Computed values

## fcc Rh Σ5 (210)[001] symmetric tilt grain boundary with Cu segregant, substituting for Rh, 1.24 solute atoms per nm²
r2SCAN meta-GGA results
minimum Cu-Rh distance: 2.36 Å
Cu solute Bader net charge: 0.20 e
segregation-induced normal expansion of the grain boundary, relative to the undecorated boundary: -0.03 Å